DFT results

According to DFT-PBEsol, the (001) surface plane of NaCl-type NaH (21.5-Å-thick slab) has a γ_surf of 0.23 J/m2. At the PET-OMAD-S+D3(BJ) (machine-learned potential) level, the (010) surface plane of monoclinic InGaAlAs₃ [Cm] (4.2-Å-thick slab) shows a γ_surf of 0.80 J/m2. According to DFT-PBEsol, the (010) surface plane of monoclinic ordered Cd₀.₇₅Hg₀.₂₅Te [Cm] (4.6-Å-thick slab) has a γ_surf of 0.19 J/m2. According to SevenNet-l3i5 (machine-learned potential), the (110) surface plane of tetragonal ordered W₀.₅Mo₀.₅Si₂ [P4/mmm] (4.5-Å-thick slab) has a γ_surf of 1.39 J/m2. According to MACE-MPA-0 (machine-learned potential), the (11-20) surface plane of rhombohedral ordered In₀.₅Al₀.₅Sb [R3m] (9.0-Å-thick slab) has a γ_surf of 0.43 J/m2. At the PET-OMat-S (machine-learned potential) level, the (001) surface plane of orthorhombic HfTa₂Si₆ [C222] (13.3-Å-thick slab) shows a γ_surf of 1.89 J/m2. According to DFT-PBEsol, the (110) surface of InGaP2 [Pmn21] (10.7 Å film) has a γ_surf of 0.97 J/m2. According to SevenNet-0 (machine-learned potential), the (100) surface plane of orthorhombic Co₂NiSi₆ [Immm] (7.6-Å-thick slab) has a γ_surf of 1.03 J/m2. According to PET-OMat-S (machine-learned potential), the (001) surface plane of rutile SnO₂ [P4₂/mnm] (4.8-Å-thick slab) has a γ_surf of 1.92 J/m2. At the MACE-MPA-0 (machine-learned potential) level, the (110) surface plane of tetragonal TiWRuCu [P4mm] (4.4-Å-thick slab) shows a γ_surf of 1.73 J/m2. At the DFT-PBEsol level, the (11-20) surface plane of rhombohedral NiAl [R-3m] (5.4-Å-thick slab) shows a γ_surf of 1.89 J/m2. According to MACE-MPA-0 (machine-learned potential), the (11-20) surface plane of trigonal NbVN₂ [P3m1] (6.1-Å-thick slab) has a γ_surf of 1.29 J/m2. At the DFT (LDA) level, the (100) surface of Zn5S4Te [I-4m2] (5.8 Å film) shows a γ_surf of 0.59 J/m2. At the SevenNet-l3i5 (machine-learned potential) level, the (100) surface plane of stishovite (SiO₂) (10.5-Å-thick slab) shows a γ_surf of 1.03 J/m2. Experiment gives SiO2 (phase not stated) a mean surface energy of 0.287 J/m². At the DFT (LDA) level, the (100) surface plane of orthorhombic ordered Ga₀.₄Al₀.₆As [Imm2] (4.1-Å-thick slab) (remark: doubtful: it includes the strain energy of another functional's geometry) shows a γ_surf of 0.71 J/m2. At the PBE+D3(BJ) level, the (100) surface plane of orthorhombic ZnSiN₂ [Pna2₁] (7.9-Å-thick slab) (remark: doubtful: it includes the strain energy of another functional's geometry) shows a γ_surf of 2.22 J/m2. According to DFT (LDA), the (10-10) surface of Ni3C [R-3c] (6.5 Å film) (remark: doubtful: it includes the strain energy of another functional's geometry) has a γ_surf of 2.98 J/m2. According to rVV10, the (11-20) surface plane of hexagonal ordered NiP₀.₅As₀.₅ [P-6m2] (5.2-Å-thick slab) (remark: doubtful: it includes the strain energy of another functional's geometry) has a γ_surf of 1.17 J/m2. According to DFT-PBEsol, the (110) surface plane of cubic Li₂RhGa [F-43m] (8.4-Å-thick slab) has a γ_surf of 1.17 J/m2. At the DFT-PBE level, the (110) surface plane of orthorhombic Ni₂CuAl [Pmm2] (4.2-Å-thick slab) (remark: doubtful: it includes the strain energy of another functional's geometry) shows a γ_surf of 1.38 J/m2. According to LDA+U, the (100) surface plane of orthorhombic Cd₂ZnTe₃ [Imm2] (8.9-Å-thick slab) (remark: doubtful: it includes the strain energy of another functional's geometry) has a γ_surf of 0.35 J/m2. According to MEAM (force field), the (111) surface of Pd [Fm-3m] (6.7 Å film) has a γ_surf of 1.43 J/m2. In the lab, Pd (fcc, Fm-3m) shows a mean surface energy of 2.1 J/m². At the DFT-PBEsol level, the (11-20) surface plane of rhombohedral ZrSiC₂ [R3m] (9.9-Å-thick slab) shows a γ_surf of 1.33 J/m2. At the MACE-MPA-0 (machine-learned potential) level, the (110) surface of Pt [Fm-3m] (4.2 Å film) shows a γ_surf of 2.00 J/m2. Experimentally, Pt (Fm-3m) has a mean surface energy of 2.28 J/m² (solid at melting point). At the SevenNet-l3i5 (machine-learned potential) level, the (100) surface plane of tetragonal TiIrO₄ [I-4m2] (7.7-Å-thick slab) shows a γ_surf of 0.57 J/m2. At the PET-OMAD-S (machine-learned potential) level, the (010) surface of W3Mo2 [Fmmm] (8.9 Å film) shows a γ_surf of 3.28 J/m2. At the SevenNet-0 (machine-learned potential) level, the (100) surface plane of orthorhombic SrHfO₃ [Pnma] (11.6-Å-thick slab) shows a γ_surf of 1.19 J/m2. At the DFT-r2SCAN level, the (100) surface plane of orthorhombic ordered Hf₀.₅Zr₀.₅N [Pmmn] (4.7-Å-thick slab) (remark: doubtful: it includes the strain energy of another functional's geometry) shows a γ_surf of 2.68 J/m2. At the DFT-PBEsol level, the (100) surface plane of orthorhombic TiMn₂Sn [Ama2] (6.6-Å-thick slab) shows a γ_surf of 1.59 J/m2. According to DFT-PBE, the (010) surface of VW2N3 [Amm2] (5.7 Å film) has a γ_surf of 2.11 J/m2. At the DFT-PBEsol level, the (11-20) surface of KNaF2 [R-3m] (5.2 Å film) shows a γ_surf of 0.46 J/m2. At the SevenNet-0 (machine-learned potential) level, the (010) surface plane of monoclinic Al₃Ga₃As₄Sb₂ [Cm] (12.5-Å-thick slab) shows a γ_surf of 0.59 J/m2.